Calculated properties

[r2SCAN with HSE06 band edges] monoclinic indium aluminum nitride InAl7N8 (Cm, monoclinic), substitutional Zn impurity at the In site, ordered alloy, Zn and In chemical potentials of -0.03 and 0 eV, respectively, referenced to the pure elements (remark: the defect may not keep this charge in a larger cell; not checked against measurements): formation energy in the +1 charge state with the Fermi level at the valence band maximum = 1.84 eV
[r2SCAN-D4//PBE0-D3(BJ)] the gas-phase reaction Ir(dmap)3 + H2O → Ir(OH)(dmap)2 + Hdmap, dmap: 1-dimethylamino-2-propoxo (remark: not checked against measurements; the saddle lies below the separated products; the barrier from the reactants' complex may be much higher): ΔH‡ (298 K), one step, relative to separated reactants = -4.0 kJ mol⁻¹
[r²SCAN] amorphous In-Ga-Zn oxide (In:Ga:Zn = 1:3:2), Ga atom (bonded to 4 O; 3.00 Å from the defect) at interstitial H (charge +1; as a hydroxyl; nearest metals Ga at 2.4 Å, In at 2.7 Å, In at 2.7 Å, Ga at 3.0 Å and Zn at 3.3 Å) (remark: such values missed their lab check; a learned potential made the glass): nuclear quadrupole coupling constant C_Q of ⁷¹Ga = -7.2 MHz, electric-field-gradient (EFG) asymmetry η = 0.87
[HSE06 on r2SCAN geometries] amorphous phase of InGaZnO4 (3 K/ps quench), O atom (bonded to 1 In, 1 Ga and 2 Zn; 3.71 Å from the defect) at interstitial H (charge +1; as a hydroxyl; nearest metals Ga at 2.3 Å, Ga at 2.6 Å, In at 2.8 Å, In at 3.1 Å and In at 3.1 Å) (remark: such values missed their lab check; a learned potential made the glass): ¹⁷O quadrupolar coupling constant C_Q = 4.99 MHz
[ωB97M-V/SMD//B3LYP-D4] first reaction intermediate formed when HCl breaks the Ti-O bond of TiF3-OTi(OH)3 (a model cluster for TiO2) in water, 3 further explicit waters, etchant at 1 mol/L, its parts already together, a path on which the metal first binds the new group; at this point: with the bond whole and a new group other than water on the metal: Wiberg bond order (WBO) of the titanium–oxygen bond to the leaving group = 1.16, IAO-derived charge of the titanium center = 1.54 e, IAO partial charge of the leaving oxygen atom = -0.71 e, Wiberg bond index (WBI) for the new Ti-Cl bond = 0.55
[HSE06+D3(BJ)//r2SCAN+rVV10] Ag_4 on single-layer MoS2, before reaction with the surface (remark: the same calculation in r2SCAN+rVV10 missed its lab check): energy of the heaped or upright form less the flat-lying form = -0.08 eV
[HSE06-D3(BJ)//r2SCAN+rVV10 with a CCSD(T) cluster correction] β-Si3N4(0001) with 6.0 NH2 and 6.0 NH per nm², etch step (*N)2(*NH)SiCl + HF(g) + H2O(g) → (*N)2(*NH)SiF + HCl(g) + H2O(g) (HF replacing Cl, with H2O as the proton's relay), 1.50 nm² cell (remark: r2SCAN+rVV10 missed its lab check on barriers): activation energy from the adsorbed state = 1.93 eV, transition-state energy minus the sum of the isolated reactant energies = 0.93 eV, backward barrier from the surface-bound products = 2.11 eV
[r²SCAN] amorphous In-Ga oxide (In:Ga = 3:1), O atom (bonded to 2 Ga; to 1 In and 2 Ga without the defect; 2.47 Å from the defect) at an O vacancy (charge 0; the missing O was bonded to 1 In and 2 Ga; nearest metals Ga at 2.0 Å, In at 2.0 Å, Ga at 2.7 Å, Ga at 3.2 Å and In at 3.5 Å) (remark: such values missed their lab check; a learned potential made the glass): ¹⁷O quadrupolar coupling constant C_Q = -4.57 MHz, electric-field-gradient (EFG) asymmetry η = 0.53
[harmonic transition-state theory on optB88-vdW//rev-vdW-DF2] elementary step Ta(CH3O)5(ads) + H(ads) → Ta(CH3O)4(ads) + CH3OH(ads) on the Si-terminated (10-12) surface of TaSi2 (remark: the same calculation in rev-vdW-DF2 missed its lab check on barriers; the saddle is only one stage's, and another may be higher; DFT didn't follow the whole path): log10 of the forward rate constant in site⁻¹ s⁻¹ at 200 °C and unit coverages = -4.1, log10 of the forward rate constant in site⁻¹ s⁻¹ at 300 °C and unit coverages = -1.2, log10 of the forward rate constant in site⁻¹ s⁻¹ at 400 °C and unit coverages = 0.9, log10 of the reverse reaction rate per site in s⁻¹ at unit coverages and 300 °C = -0.1
[scalar-relativistic r2SCAN] an isolated pair of neutral Cu and Nb atoms, lowest electronic state found, head-on collision, by centre-of-mass energy (remark: not checked against measurements): r_min(E = 1000 eV) = 0.604 Å, r_min(E = 3000 eV) = 0.4256 Å
[r2SCAN+rVV10] single Cu atom adsorbed on W(110) precovered with a (2×1) half monolayer of O in threefold hollows: nearest-neighbor W distance at the lowest-energy site = 2.54 Å, had at the global-minimum site (zero at the clean surface's outermost atom) = 0.77 Å, q_Bader at the most stable adsorption site = -0.02 e, absolute value of the Hirshfeld-projected spin moment on the adatom, most stable site = 0.00 Bohr magnetons
[ωB97X-D3(BJ)] gaseous MoCp(CO)2, name: dicarbonyl(cyclopentadienyl)molybdenum: min. Mo-C distance (centre to ligand) = 1.963 Å, longest center-to-ligand Mo–C distance = 2.365 Å, θ_C-Mo-C = 81 degrees, C–Mo–Cp(centroid) angle = 122 degrees
[rev-vdW-DF2] the reaction Ti(N(CH3)2)Cl* → Ti(N(CH3)2)* + Cl* on Si-terminated C54-TiSi2(111) (remark: this method puts whole depositions too far uphill): ΔrE for separately adsorbed species = 0.64 eV
[DD-RSH-CAM] wurtzite gallium nitride (P6_3mc, hexagonal), substitutional Ru impurity at the Ga site (remark: a charge may not be stable; a lower state may be missing; a further charge may be stable): highest stable charge q = 3 e
[HISS] 4H-silicon carbide (P6_3mc, hexagonal), Ta interstitial, total spin moment of 0 μB in the +1 charge state and 1 μB in the 0 charge state (remark: a lower electronic state was found; other motions may carry the capture; such barriers missed their lab check, and real ones can be far lower): electron capture barrier from Marcus theory (initial charge state +1) = 0.07 eV
[B2GP-PLYP-D3(BJ)//ωB97X-D3(BJ)] the gas-phase dissociative ionization e⁻ + TaHF → TaF + H⁺ + 2 e⁻ (remark: not checked against measurements; a ground state's spin is unsure; spin-contaminated): thermochemical onset at 0 K = 16.32 eV